{"formula": "CuI", "sg": "Pnma, No. 62", "xc": "HSE06", "calculated least direct gap [eV]": 2.60, "calculated band gap with spin-orbit coupling [eV]": 2.41, "measured": "CuI (F-43m): band gap = 2.95 eV (298 K), band gap = 3.0 eV (approximate)"}
{"formula": "MgZr4Pt4Au2Pb4Sn", "sg": "I-4", "case": "(112) surface", "xc": "r²SCAN+rVV10", "remark": "may be polar", "surface energy [J/m2]": 1.5}